N2H4 adsorbed on the (0001) surface of ruthenium precovered with 1.3 dmbd per nm² (1.59 nm² cell, dmbd: 2,3-dimethylbutadiene) was studied in r2SCAN+rVV10//rev-vdW-DF2 (remark: the same calculation in rev-vdW-DF2 missed its lab check on clean surfaces; the clean surface's cell may differ in width), where its change in adsorption energy relative to the clean surface (positive = weaker binding) equals 0.29 eV.